Simulation summary

formula, symmetry, theory, result
monoclinic Al3OF7, C2, r2SCAN, computed bandgap 6.8 eV
TiNb3PS5, P21, r2SCAN, B0 101 GPa